Calculated properties

With PBEsol ΔSCF on r²SCAN+rVV10 geometries, we obtain for a Hf atom (in C7H14HfN3; bonded to 3 N and 5 C, and to O of the surface) of the adsorbed product of the step O-Hf(C5H5)(NMe2)2* + N2H4 → O-Hf(C5H5)(NMe2)(NHNH2)* + HNMe2 (earlier: HfCp(NMe2)3 binds at O-H and loses NMe2 as HNMe2) on α-cristobalite SiO2(101) with 4.9 single silanols per nm² (coverage 0.61 per nm²) (remark: not checked against measurements; the product may have lower forms; less sure for a transition metal in a compound) a ΔEB(Hf 4f7/2) vs. gas-phase CpHf[N(CH3)2]3 (Hf bonded to 3 N and 5 C) of 1.17 eV.
With HSE06 ΔSCF on r²SCAN+rVV10 geometries, we obtain for a surface Hf atom (bonded to 6 O, and to I of the adsorbate; 1.9 Å below the adsorbate-free surface's top heavy atom) beside intact adsorbed HI on hydroxylated monoclinic HfO2(-111), with 2.3 terminal OH and 2.3 bridging OH per nm² (coverage 0.76 per nm²) (remark: its lab check passed, but had no case like this; at best metastable, as a reacted form is lower; less sure for a transition metal in a compound) a XPS chemical shift of Hf 4f7/2 from the substrate component of 0.17 eV.
With PBEsol ΔSCF on r²SCAN+rVV10 geometries, we obtain for a Hf atom (bonded to O and 11 C, and to O of the surface) of intact adsorbed Hf(MeCp)2Me(OMe) on hydroxylated monoclinic ZrO₂(1̄11) surface (4.5 bridging OH/nm²) (surface concentration Γ = 0.75 nm⁻²) (remark: not checked against measurements; less sure for a transition metal in a compound) a core-level Hf 4f7/2 binding-energy shift (relative to Hf bonded to O and 11 C in gaseous Hf(MeCp)2Me(OMe)) of -0.07 eV.
With r²SCAN ΔSCF on r²SCAN+rVV10 geometries, we obtain for a Hf atom (bonded to 4 N, and to O of the surface) of intact adsorbed Hf(NEtMe)4 on (2×2)-O/Ru(0001) (0.25 ML, hcp hollow) (surface concentration Γ = 0.57 nm⁻²) (remark: not checked against measurements; less sure for a transition metal in a compound) a core-level Hf 4f7/2 binding-energy shift (relative to Hf bonded to 4 N in gaseous Hf(NEtMe)4, after adding the adsorbate-free surface's work function) of 0.75 eV, an initial-state part of the Hf 4f7/2 shift (relative to Hf bonded to 4 N in gaseous Hf(NEtMe)4, after adding the adsorbate-free surface's work function) of 2.42 eV and a final-state (screening) part of the Hf 4f7/2 shift (relative to Hf bonded to 4 N in gaseous Hf(NEtMe)4, after adding the adsorbate-free surface's work function) of -1.67 eV.